Computed values

clean (100)-oriented TiN surface, reaction ZrCl4 → ZrCl3* + Cl* at a full inhibitor layer of butanethiol (bound by BuSH → C4H9S* + ½ H2; 5.6 per nm²), in-plane cell area 1.78 nm²
functional: optB88-vdW//r2SCAN+rVV10
remark: not checked against measurements; other bonds change too; the inhibitors move aside, over an unknown barrier; the reference layer relaxed to a lower form
reaction energy (from the separated reactants to the adsorbed products): 0.79 eV

Cu(111) + 1.1 F nm⁻² (terrace), etch step *CuF + *F → CuF2(g) (the Cu is an adatom, and takes F from the terrace), 0.88 nm² slab cell
functional: RPBE//r2SCAN+rVV10
remark: not checked against measurements; the open-shell product is less sure
reaction energy (to the separated products): 1.44 eV
desorption energy of the gaseous product: 1.88 eV

the reaction SiN(CH3)2* + H* → HN(CH3)2* + Si* on Si-terminated tetragonal MoSi2(112)
functional: r2SCAN+rVV10//rev-vdW-DF2
remark: not checked against measurements
reaction energy (each species adsorbed separately): -0.14 eV

*RuOF → *RuF + *O on Ru(0001) predosed with nitrogen to 5.9 atoms nm⁻², slab cell with a surface area of 1.02 nm²
functional: rev-vdW-DF2
remark: this method puts whole depositions too far uphill
reaction energy (each species adsorbed separately): -0.51 eV

reaction Al(Me-amd)(C2H5)2* → Al(Me-amd)(C2H5)* + C2H5* on Al-terminated θ-CuAl2(001), Me-amd: N,N'-dimethylacetamidinate
functional: rev-vdW-DF2
remark: this method puts whole depositions too far uphill
reaction energy (each species adsorbed separately): -0.22 eV

a-SiO2 with an OH site density of 4.1 sites/nm², reaction OH* + ethanedithiol → C2H5S2* + H2O (ethanedithiol = 1,2-ethanedithiol), in-plane cell area 1.45 nm²
functional: ωB97M-V//r2SCAN+rVV10
remark: not checked against measurements; one patch of a glass that a learned potential made; the slab has a lower form
reaction energy (from the separated reactants to the adsorbed products): -0.17 eV
reaction energy (from the separated reactants to the separated products): 0.44 eV
reaction energy (from the separated reactants to the separated products, with the surface annealed): 0.27 eV
desorption energy of the gaseous product: 0.61 eV

the reaction SiH3CH3* → SiH2CH3* + H* on Si-terminated NiSi2(111)
functional: optB88-vdW//rev-vdW-DF2
remark: not checked against measurements
reaction energy (each species adsorbed separately): -0.73 eV

the reaction SiCl* → Cl* + Si* on Co/Si-terminated CoSi(100)
functional: r2SCAN+rVV10//rev-vdW-DF2
remark: not checked against measurements; the slab's lower magnetic state isn't used
reaction energy (each species adsorbed separately): -0.03 eV

amorphous HfO2 with 6.7 OH per nm², reaction O-H* + HfCp2Me2 → O-Hf(C5H5)2Me* + CH4 (HfCp2Me2 = bis(cyclopentadienyl)dimethylhafnium) at a full inhibitor layer of acetylacetone (enol) (bound by Hacac + OH* → C5H7O2* + H2O; 3.3 per nm²), 1.19 nm² cell
functional: ωB97M-V//r2SCAN+rVV10
remark: not checked against measurements; a spectator ligand has slipped on or left its metal; a surface atom is drawn up, over an unknown barrier; one patch of a glass that a learned potential made
reaction energy (from the separated reactants to the adsorbed products): 0.28 eV

reaction Al(dmap)I2* → Al(dmap)I* + I* on Al/Ni-terminated NiAl(110), dmap: 1-dimethylamino-2-propoxide
functional: RPBE//rev-vdW-DF2
remark: this method puts whole depositions too far uphill; a bond is so stretched that an adsorbate may be little more than its pieces
reaction energy (each species adsorbed separately): -0.87 eV

the reaction WBr5* + Si(CH3)3* → WBr4* + SiBr(CH3)3* on W(110)
functional: r2SCAN+rVV10//rev-vdW-DF2
remark: this method puts whole depositions too far uphill
reaction energy (each species adsorbed separately): 0.75 eV

reaction Rh(Me-amd)* → Rh* + Me-amd* on Rh(111), Me-amd: N,N'-dimethylacetamidinate
functional: RPBE//rev-vdW-DF2
remark: this method puts whole depositions too far uphill
reaction energy (each species adsorbed separately): -0.14 eV

the reaction SiHBr* → SiBr* + H* on Mo(321)
functional: optB88-vdW//rev-vdW-DF2
remark: not checked against measurements
reaction energy (each species adsorbed separately): 0.21 eV

reaction COH* → OH* + C* on Ni/Si-terminated NiSi(010) (axes b < a < c)
functional: r2SCAN+rVV10//rev-vdW-DF2
remark: not checked against measurements
reaction energy (each species adsorbed separately): -1.44 eV

hydroxylated wurtzite ZnO(0001), with 5.6 bridging OH per nm², reaction O-ZnEt* → O-ZnH* + CH2=CH2 (β-hydride elimination; following O-H* + ZnEt2 → O-ZnEt* + C2H6; the grafted Zn is bonded to one O and one OH of the surface), 1.08 nm² cell
functional: RPBE//r2SCAN+rVV10
remark: not checked against measurements; the polar slab has an unscreened field
reaction energy (to the separated products): 1.08 eV
reaction energy (to the separated products, at the best site found): 0.68 eV
reaction energy (to the adsorbed products, before desorption): 1.05 eV
desorption energy of the gaseous product: 0.03 eV

Cu2O(100) with 5.6 bridging OH per nm² (a model of copper's native oxide), reaction C2H3O2* + H2 → AcOH + H* at a full inhibitor layer of acetic acid (bound by AcOH + OH* → C2H3O2* + H2O; 5.6 per nm²), 1.43 nm² cell
functional: r2SCAN+rVV10
remark: this method missed its lab check on layers' densities and losses; the gaseous product is hardly bound there; the reference surface relaxed to a lower form
reaction energy (from the separated reactants to the adsorbed products): 0.47 eV